Calculated properties

Calculations on ZrNbCAs (P63mc) with r²SCAN yield a crystal density of 7.357 g cm⁻³ and a mean NN distance of 2.376 Å.
Calculations on CoGeMo (Pnma) with r²SCAN yield a theoretical bandgap of 0.00 eV.